Calculated properties

## bare Cu(111) surface, reaction [C2F3O2]* + HfCp(NMe2)3 → NMe2* + [C2F3O2]Hf(C5H5)(NMe2)2* (HfCp(NMe2)3 = (cyclopentadienyl)tris(dimethylamido)hafnium) at a full inhibitor layer of CF3COOH (bound by CF3COOH → C2O2F3* + ½ H2; 6.1 per nm²), lateral cell area: 1.48 nm²
r2SCAN+rVV10 results
remark: a surface atom is drawn up, over an unknown barrier; an unconfirmed saddle; its electronic state is in doubt
reacting Hf–O bond distance at the saddle point: 2.30 angstrom
reacting Hf–N bond distance at the saddle point: 3.60 angstrom
reacting N–Cu bond distance at the saddle point: 1.80 angstrom
reacting O–Cu bond distance at the saddle point: 2.48 angstrom